According to HSE06, the (10-11) surface plane of Rh4Ir (space group R-3m) (t_film = 9.3 Å) (remark: doubtful: it includes the strain energy of another functional's geometry) has an E_surf of 2.66 J m-2.
According to r²SCAN, the (010) surface of Ag2HgGeS3Te (space group Cm) (8.0 Å film) has an E_surf of 0.25 J m-2.